Calculated properties

Formula; Space group; Case; Functional; Remark; Result; experimental value
orthorhombic BiCuO4; Cmmm; -1% isotropic strain within the (001) plane; DFT (r2SCAN); -; lowest optical phonon at the zone centre (negative if imaginary) 117.8 cm⁻¹; -
trigonal TaTi2SiC4; P3m1; -; hybrid DFT (HSE06); -; volume 12.5 Å³/atom; -
Sn4ZrS9Te; P3m1; -; rVV10; without LO-TO splitting; top optical phonon 327 cm-1; -
tetragonal ZrZnAl2; P4/mmm; -; optB88-vdW; -; density of states within about 0.2 eV of the Fermi level 0.250 states/eV per atom; -
tetragonal Sc5Co4Ni; P4/mmm; +2.4% [100] uniaxial strain; SevenNet-l3i5 (machine-learned potential); without LO-TO splitting; top optical phonon 293 cm-1; -
tetragonal K5LiO2Po; P4/mmm; -; DFT (PBEsol); -; "hole mass (harmonic mean over directions) 2.042 m_e; shear modulus (Hill average) 8.09 GPa; Young's modulus (Hill average) 21.56 GPa; elastic constant C11 40.77 GPa; elastic constant C12 9.43 GPa"; -
cubic Ca2LaFeO6; Fm-3m; -; r2SCAN+SOC; not the ground state; net moment 0.30 μB/atom; -
monoclinic ZrSn2S4Se2; Cm; -; r2SCAN+rVV10; -; volume 24.4 Å³/atom; -
tetragonal Ta3Ni; P4/mmm; -; hybrid DFT (HSE06); -; calculated band gap 0.00 eV; -
orthorhombic ordered In0.75Ga0.25As; Pmm2; -; DFT (r2SCAN); -; volume 27.0 Å³/atom; -
tetragonal Y4SiGeS2; I-4m2; -; PET-OMat-S (machine-learned potential); -; "shear modulus (Hill average) 48.17 GPa; Young's modulus (Hill average) 118.3 GPa; elastic constant C11 174.8 GPa; elastic constant C12 24.17 GPa; elastic constant C13 21.28 GPa; elastic constant C33 170.2 GPa"; -
trigonal BaAg2SeTe; P3m1; -; DFT (PBEsol); -; hole mass (harmonic mean over directions) 0.182 m_e; -
trigonal KYS2; P-3m1; -; DFT (r2SCAN); -; median energy of the optical transitions 6.643 eV; -
BaCaNb2B8; Immm; -; PET-MAD-S 1.6 (machine-learned potential); -; bulk modulus 165 GPa; -
orthorhombic BeHg3S2Se2; Fmm2; -1% isotropic strain within the (001) plane; SevenNet-0+D3(BJ) (machine-learned potential); without LO-TO splitting; top optical phonon 496 cm-1; -
orthorhombic RhAl3; Pmmn; -; DFT (r2SCAN); -; energy of formation -0.62 eV/atom; -
tetragonal Cr2Mn3Al; P4/mmm; ε_biax = +3% in the (001) plane, all other strains zero; DFT (r2SCAN); -; lowest optical phonon at the zone centre (negative if imaginary) 62.18 cm⁻¹; -
monoclinic In2AlGaN3Sb; Cm; -; DFT (r2SCAN); -; lowest optical phonon at the zone centre (negative if imaginary) 63.30 cm⁻¹; -
tetragonal ScNbV2P2; I4mm; -; PBEsol+DMFT; -; calculated band gap 0.00 eV; -
Sr7CaP4; R3m; -; HSE06+D3(BJ); -; energy of formation -0.94 eV/atom; -
monoclinic K2ScBiTe4; P2/m; -; hybrid DFT (HSE06); -; energy of formation -1.07 eV/atom; -
cuprite (copper(I) oxide); -; +3% isotropic strain within the (111) plane; RS-DDH; -; calculated band gap 1.50 eV; unstrained Cu2O (Pn-3m): band gap 2.0 eV (bulk)
HfRhPtGa; I-4m2; -; optB86b-vdW; -; "density of states within about 0.2 eV of the Fermi level 0.245 states/eV per atom; mean Fermi velocity 3.174 10⁵ m/s"; -
RaAl2Br6; R3; -; r2SCAN+D3(BJ); -; energy of formation -1.70 eV/atom; -